Computed values

[MEAM (force field)] CoCu2 in C2/m: Hill-averaged shear modulus G_H = 59.60 GPa, Young's modulus (Voigt–Reuss–Hill average) = 160.3 GPa, VRH Poisson's ratio = 0.345, longitudinal sound speed in the polycrystalline material = 5.353 km/s, transverse sound velocity v_t of the polycrystalline aggregate = 2.603 km/s, Θ_D (elastic) = 383.5 K